Within r2SCAN meta-GGA, Nb14MoRu (space group Cmmm) is found to have an ε″ (interband, 0.5 eV) of 110, an ε″ (interband, 0.75 eV) of 52, an ε″ (interband, 1 eV) of 32, an ε″ (interband, 1.25 eV) of 29, an ε″ (interband, 1.5 eV) of 27 and an ε″ (interband, 2 eV) of 26.